Simulation summary

Calculations on Sn5CdS6 in Pm, monoclinic ((010) in-plane biaxial strain of +1.5%) with r2SCAN+rVV10 yield a longest distance from S to its first shell of neighbours of 3.327 Å and a strain normal to the (010) plane of -0.736 %.
Calculations on BiSbSTe2 in Cm, monoclinic ((100) in-plane biaxial strain of -1.6%) with PBE+D3(BJ) yield a longest distance from S to its first shell of neighbours of 3.059 Å and a strain normal to the (100) plane of 1.787 %.